Compound  Case  Theory  Remark  E_ads of the molecule (negative = bound) [eV]
bare Mo(110) surface  MoO2Cl2 adsorbed on a full inhibitor layer of C6H6 (bound by C6H6 → C6H5* + ½ H2; 2.6 per nm²), lateral cell area: 1.54 nm²  optB88-vdW//r2SCAN+rVV10  not checked against measurements; it binds more strongly between the inhibitors  -1.47
a-HfO2 (6.7 OH/nm²)  imidazole adsorbed, lateral cell area: 1.19 nm²  HSE06-D3(BJ)//r2SCAN+rVV10  not checked against measurements; one patch of a glass that a learned potential made  -1.57
bare W(110) surface  (cyclopentadienyl)tris(dimethylamido)hafnium adsorbed on a full inhibitor layer of trimethoxy(propyl)silane (bound by Si(nPr)(OMe)3 → SiC5H13O2* + CH2O* + ½ H2; 2.0 per nm²), less one molecule per cell,, lateral cell area: 1.48 nm²  optB88-vdW//r2SCAN+rVV10  not checked against measurements; the reference layer relaxed to a lower form  -1.66
SiOCH, modeled as methylated amorphous SiO2 with 2.8 Si-CH3 and 1.4 OH per nm²  tetrakis(dimethylamido)hafnium adsorbed on a full inhibitor layer of acetic acid (bound by AcOH + OH* → C2H3O2* + H2O; 0.7 per nm²), lateral cell area: 1.45 nm²  rev-vdW-DF2//r2SCAN+rVV10  not checked against measurements; one patch of a glass that a learned potential made; the slab may have a lower form  -0.71
amorphous Si3N4 with 4.3 NH2 and 4.3 NH per 100 Å² of surface  (cyclopentadienyl)tris(dimethylamido)hafnium adsorbed on a full inhibitor layer of benzotriazole (bound by benzotriazole + NH2* → C6H4N3* + NH3; 3.4 per nm²), less one molecule per cell,, lateral cell area: 1.16 nm²  optB88-vdW//r2SCAN+rVV10  not checked against measurements; one patch of a glass that a learned potential made; the slab has a lower form  -1.24
bare C54-TiSi2(001)  bis(acetylacetonato)dicarbonylruthenium adsorbed, 1.57 nm² cell  optB88-vdW//r2SCAN+rVV10  not checked against measurements; a lower, reacted state exists; includes a rearrangement of the surface; the adsorbed molecule has a nearly broken bond; the slab has a lower form  -4.37
bare Ru(0001) surface  tetrakis(dimethylamido)hafnium adsorbed on a full inhibitor layer of benzotriazole (bound by benzotriazole → C6H5N3*; 1.9 per nm²), less one molecule per cell,, lateral cell area: 1.57 nm²  r2SCAN+rVV10  not checked against measurements  -2.61
bare Cu(111)  bis(ethylcyclopentadienyl)ruthenium adsorbed on a full inhibitor layer of 1,3-dimethylimidazol-2-ylidene (bound by IMe → C5H7N2* + ½ H2; 3.4 per nm²), 1.48 nm² cell  optB88-vdW//r2SCAN+rVV10  not checked against measurements  -0.86